Calculated properties

Task: estimate the r2SCAN+rVV10+SOC result for the (110) surface of HfZn2Ga2 (Cmcm) (7.6 Å film) (remark: doubtful).
Answer: average DOS within approximately ±0.2 eV of the Fermi level 0.297 states/eV per atom

Task: estimate the r2SCAN+SOC result for the Ta2VW3(110) surface (P4/mmm) (6.7 Å thin film).
Answer: average DOS within approximately ±0.2 eV of the Fermi level 0.989 states/eV per atom

Q: What does HSE give for a neutral molybdenum-on-selenium antisite defect (site 2 of 5) in a sheet of NbMo4SSe9 (30-atom supercell, referenced to the pure elements) (remark: doubtful: it includes the strain energy of another functional's geometry)?
A: The defect formation energy is 3.83 eV.

Q: What does vdW-DF3-opt2 give for CaMgAgGa (F-43m)?
A: The average DOS within approximately ±0.2 eV of the Fermi level is 0.486 states/eV per atom and the average Fermi velocity is 7.383 10⁵ m/s.

Task: estimate the r2SCAN+rVV10 result for Sn substituting for Mg in MgAl2O4 (Cmcm) (1 in 6).
Answer: substitutional energy 6.93 eV

Q: What does r²SCAN give for a neutral palladium monovacancy in B2 ScPd (supercell of 32 atoms)?
A: The average outward displacement of the defect's nearest neighbors is -0.037 angstrom and the maximum atomic displacement in the host lattice is 0.037 angstrom.

Q: What does r2SCAN+D4 give for HgBi2 (P-3m1)?
A: The computed band gap is 0.00 eV.

Q: What does BEEF-vdW give for RuBi2O6 (C2/m)?
A: The average DOS within approximately ±0.4 eV of the Fermi level is 0.326 states/eV per atom.